Simulation summary

PdMoNb (P4/nmm), (001) in-plane biaxial strain of +1% / TM / volume: 16.2 Å³/atom
CdPb6Te7 (I4/mmm) / HSE06 / volume: 33.7 Å³/atom
GaKSe2 (C2/c), (001) in-plane biaxial strain of +1.6% / r²SCAN / volume: 31.1 Å³/atom
VRb2Br4I2 (C2/m) / PBEsol / volume: 33.1 Å³/atom